1. rhombohedral HfSnPtSe<sub>6</sub> [R3], 4.5 GPa: r²SCAN+D3(BJ) lowest optical phonon frequency at Γ (imaginary shown as negative) 19.73 1/cm